Simulation summary

With r²SCAN, we obtain for As1 Bi1 S3 Se2 Sn2 (Cm) a volume of 27 Å³/atom.